First-principles data

Compound; System; Theory; Shortest bond length Al-Ni [Å]; Longest bond length Al-Ni [Å]; Shortest bond length Al-Al [Å]; Longest bond length Al-Al [Å]; Bond length Al-F (to the adsorbate) [Å]
bare NiAl(110); "surface Al atom (bonded to 6 Ni and 4 Al, and to F of the adsorbate; 0.1 Å above the adsorbate-free surface's top heavy atom) beside intact adsorbed TiF4, coverage 1.08 per nm²"; r2SCAN+rVV10; 2.46; 2.64; 2.86; 3.01; 1.90